Simulation summary

We ran B2GP-PLYP-D3(BJ)//ωB97X-D3(BJ) on gaseous SbHCl2 (name: dichlorohydridoantimony) (remark: not checked against measurements) and found that its vertical ionization energy is 10.11 eV, its adiabatic ionization energy (the cation is rearranged) is 9.08 eV, its vertical electron affinity is 0.22 eV, its adiabatic electron affinity is 1.80 eV and its anion vertical detachment energy is 3.48 eV.
When gaseous furan is calculated with B2GP-PLYP-D3(BJ)//ωB97X-D3(BJ), the vertical ionization energy is 8.98 eV and the adiabatic ionization energy is 8.74 eV.
We ran PBE0-D3(BJ)//ωB97X-D3(BJ) on gaseous GeCl2(NH2) (name: amidodichlorogermanium) (remark: not checked against measurements) and found that its vertical ionization energy is 8.78 eV, its adiabatic ionization energy is 7.72 eV, its vertical electron affinity is 1.99 eV, its adiabatic electron affinity is 2.98 eV and its anion vertical detachment energy is 3.87 eV.
We ran ωB97M-V//ωB97X-D3(BJ) on gaseous RuF(OH) (name: fluoro(hydroxo)ruthenium) (remark: not checked against measurements) and found that its vertical ionization energy is 9.77 eV, its vertical electron affinity is 1.64 eV, its adiabatic electron affinity is 1.78 eV and its anion vertical detachment energy is 1.89 eV.